La$_2$Ba$_2$O$_5$ (Pnma, no. 62) by r²SCAN+rVV10 -> volume 20 Å³ per atom
SrO$_2$ (strontium peroxide) (Pnma, no. 62) by hybrid DFT (HSE06) -> calculated smallest direct band-gap energy E$_g$,dir 4.60 eV
Bi$_2$Ca$_2$Ra$_2$S (I4/mmm, no. 139) by r²SCAN+rVV10 -> E$_{form}$ -1.5 eV atom⁻¹
Pr$_3$La (I4/mmm, no. 139) by DFT (r2SCAN) (remark: 4f moments left out) -> magnetic moment 0.0 μB/atom
AlTlSiO$_4$ (P2$_1$/c, no. 14) by r²SCAN+rVV10 -> mass per unit volume 5.23 g/cm3, formation energy ΔE$_{cp}$ relative to the most competing phases -29 meV atom⁻¹, cohesive energy (E$_{coh}$) 5.92 eV atom⁻¹
triclinic WO3 (P-1), interstitial Mg by the study of a defect (r²SCAN, against HSE06's band edges) -> defect formation energy at mid-gap under the most favorable growth conditions -1.62 eV, midgap interstitial formation energy E$_{form}$ relative to the elemental phase -5.99 eV
BeCa$_2$Si$_2$O$_7$ (P$\bar{4}$2$_1$m, no. 113) by DFT (r2SCAN) -> calculated smallest direct band-gap energy E$_g$,dir 6.06 eV
Ga5As3Te3 (Pmm2) by hybrid DFT (HSE06) -> calculated E$_{gap}$ 0.4 eV